Computed values

[hybrid DFT (HSE06)] Tl2ReCl2Br4 (C2/m, No. 12), (0 0 1) surface, 11.8 Å thick film (remark: not the ground state): electron affinity (EA) = 4.3 eV
[HISS] bismuth tantalate (Cm, No. 8), (0 1 0) surface, 7.9 Å thick film: electron affinity (EA) = 2.9 eV
[HISS] Sn2TeSe6, neutral Sn-on-Se antisite (next to 1 Sn and 2 Te) in a sheet, 27 atoms per supercell (remark: doubtful): electron affinity (EA) = 4.7 eV
[DFT (r2SCAN)] indium(I) selenide (C2/m, No. 12), (0 0 1) surface, 12.2 Å thick film: electron affinity (EA) = 3.9 eV
[HISS] RbAg2Cl3, (010) film, about 8 Å thick (on the ordered crystal's own axes): electron affinity (EA) = 2.6 eV
[r2SCAN+rVV10] Rb2Cu2ZrS4 (C2/m, No. 12), (0 1 0) surface, 3.8 Å thick film: electron affinity (EA) = 1.7 eV
[DFT (LDA)] CdZnS2 (P-4m2, No. 115), (1 0 0) surface, 5.9 Å thick film: electron affinity (EA) = 3.9 eV
[TM] Pb7S3Se4 (C2/m), (100) surface, 8.6 Å film: electron affinity (EA) = 3.9 eV
[BEEF-vdW] RaPo3 (P4/mbm), (100) surface, 4.1 Å film: electron affinity (EA) = 3.9 eV
[DFT (PBEsol)] CaZn2Bi2 (P-3m1), (10-11) surface, 7.0 Å film: electron affinity (EA) = 4.3 eV
[DFT (r2SCAN)] Pb2PdCl6 (P2_1/c, No. 14), (0 0 1) surface, 4.0 Å thick film: electron affinity (EA) = 5.0 eV
[HSE06+D3(BJ)] Ti2Sn3S4Se6 (Cm), sheet, 2 layers (remark: doubtful): electron affinity (EA) = 5.4 eV
[DFT (PBEsol)] cadmoselite (cadmium selenide), (10-10) surface, 11.2 Å thick film: electron affinity (EA) = 4.6 eV [expt.: CdSe (wurtzite, P63mc): electron affinity 4.95 eV (300 K)]
[HSEsol] zinc oxide (Pnma, No. 62), (0 0 1) surface, 5.2 Å thick film: electron affinity (EA) = 3.2 eV [expt.: ZnO (P63mc): electron affinity 4.35 eV (approximate)]
[hybrid DFT (HSE06)] Sc4SnC2Se (P-6m2, No. 187), (11-20) surface, 3.4 Å thick film (remark: doubtful): electron affinity (EA) = 2.9 eV
[DFT (r2SCAN)] Rb2AuCuTe2, (100) film, about 8 Å thick (on the ordered crystal's own axes), with K for the outermost Rb: electron affinity (EA) = 2.2 eV
[r2SCAN+rVV10] lithium peroxide (Pnma, No. 62), (1 1 0) surface, 7.9 Å thick film: electron affinity (EA) = 2.2 eV
[HISS] CsHgBrI2 (P2_1/m, No. 11), (0 1 0) surface, 10.1 Å thick film: electron affinity (EA) = 3.3 eV
[r2SCAN+D3(BJ)] Cs2IrFCl5 (I4mm), (100) surface, 14.2 Å film (remark: doubtful: the smearing may have much effect on the result): electron affinity (EA) = 6.0 eV
[DFT (r2SCAN)] KIrSe2 (R-3m), (11-20) surface, 11.6 Å film: electron affinity (EA) = 3.1 eV
[DFT (r2SCAN)] HfO2 (P42/nmc), (101) surface, 5.8 Å film: electron affinity (EA) = 2.1 eV [expt.: HfO2 (phase not stated): electron affinity 2.5 eV]
[hybrid DFT (HSE06)] MgZn4Se5 (I-4, No. 82), (1 0 0) surface, 18.0 Å thick film: electron affinity (EA) = 4.3 eV
[HISS] InGaSTe, sheet (remark: doubtful): electron affinity (EA) = 4.1 eV
[hybrid DFT (HSE06)] SrSiAs2, (110) film, about 10 Å thick (on the ordered crystal's own axes), with Bi for the outermost As: electron affinity (EA) = 3.3 eV
[MS-PBEl] BeHgS2 (R3m, No. 160), (11-20) surface, 3.7 Å thick film: electron affinity (EA) = 3.5 eV
[DFT (PBEsol)] Al5PSb4 (R3m, No. 160), (11-20) surface, 6.4 Å thick film: electron affinity (EA) = 5.0 eV
[hybrid DFT (HSE06)] CsRhSe2 (R3m, No. 160), (11-20) surface, 7.8 Å thick film: electron affinity (EA) = 2.3 eV
[optPBE-vdW] TlFeBr3 (Pnma, No. 62), (0 0 1) surface, 15.1 Å thick film: electron affinity (EA) = 4.6 eV
[WC] CsAgCl2 (P4/nmm, No. 129), (1 0 0) surface, 12.4 Å thick film: electron affinity (EA) = 3.1 eV
[DFT (r2SCAN)] AgPS (Pnma), (100) surface, 11.8 Å film: electron affinity (EA) = 4.4 eV
[DFT (r2SCAN)] strontium hexafluorogermanate (R-3m, No. 166), (11-20) surface, 3.6 Å thick film: electron affinity (EA) = 2.5 eV
[hybrid DFT (HSE06)] CdGe2O5 (P-1, No. 2), (1 0 0) surface, 9.7 Å thick film: electron affinity (EA) = 4.5 eV